With LDA, we obtain for MgBiO3 in R-3 (remark: doubtful: it includes the strain energy of another functional's geometry) a formation energy of -2.0 eV/atom.
With PBEsol, we obtain for CsNaY₂Se₄ in #187 a formation energy of -1.7 eV/atom.
Calculations on SrAg₂Al₃ in #191 with PET-OMAD-S (machine-learned potential) yield a formation energy of -0.3 eV/atom.
With SevenNet-0 (machine-learned potential), we obtain for CuGaSi₂O₆ in #155 a formation energy of -1.8 eV/atom.
Calculations on BiSbS₂Te in #8 with r2SCAN+D3(BJ) yield a formation energy of -0.3 eV/atom.
With r2SCAN, we obtain for ScIrPdIn in #119 a formation energy of -0.8 eV/atom.
With r2SCAN, we obtain for YIn₂GaN₄ in #25 a formation energy of -0.6 eV/atom.
With LDA, we obtain for Mg₂Cd₄S₃Se₃ in #156 a formation energy of -0.8 eV/atom.
Calculations on BaCaZnIn in #216 with optB88-vdW yield a formation energy of -0.4 eV/atom.
Calculations on Zr₈AgAuGa₂ in #89 with r2SCAN+SOC yield a formation energy of -0.4 eV/atom.
Calculations on NaYS₂ in #164 with MS2 yield a formation energy of -2.0 eV/atom.
With WC, we obtain for CrFeCoSi in #216 (remark: doubtful: it includes the strain energy of another functional's geometry) a formation energy of -0.3 eV/atom.
With PBEsol, we obtain for Ti₂Pt in #139 a formation energy of -0.7 eV/atom.
Calculations on Ti2W2CN in I-4m2 with HSE06 (remark: doubtful: it includes the strain energy of another functional's geometry) yield a formation energy of -0.6 eV/atom.
Calculations on HgZn2CdSSe3 in Cm with PBEsol yield a formation energy of -0.5 eV/atom.
Calculations on Ca₃PdAs₄ in #71 with HSE06 yield a formation energy of -1.0 eV/atom.